Calculated properties

[TASK] TaFe2Pt (space group I-4m2): magnetic moment per atom = 1.1 μB/atom
[PBEsol] hexagonal PdTe, palladium-site ruthenium, 1 in 16: DOS within ~0.4 eV of EF = 0.547 states/eV per atom